Simulation summary

According to r²SCAN, Pt2Sc7S2 (Imm2, orthorhombic) (remark: the magnetic order is undecided) has a net magnetic moment of 0.0 μB per atom. At the r2SCAN+U level, Ho8Cr7O32S (I222, orthorhombic) (remark: 4f moments left out) shows a net magnetic moment of 0.2 μB per atom. At the vdW-DF3-opt2 level, GaBa2 (Pnma, orthorhombic) shows a formation energy of -0.3 eV per atom. At the r²SCAN level, the (01-18) surface of ordered Zr0.75Ti0.25C (R-3m, rhombohedral) shows a work function of 4.2 eV. At the HSE06 level, MgOHF (Pnma, orthorhombic) shows a calculated least direct gap of 6.96 eV. According to r2SCAN+rVV10, Ti3Zn2O (P4132) has a density of 6.17 g/cm³, an energy above competing phases of -8 meV/atom, a cohesive energy of 4.67 eV/atom and a states at Fermi level of 0.70 per eV per atom. According to the study of adsorption in HSE06 (starting from r2SCAN+rVV10's structures), the (100) surface of SnHgAg2Te2S2 (C2, monoclinic) has an adsorption energy of CO by HSE06 of -0.05 eV. At the r²SCAN level, the (20-21) surface of Nb2GeC MAX phase (P63/mmc) shows a surface energy of 2.1 J/m².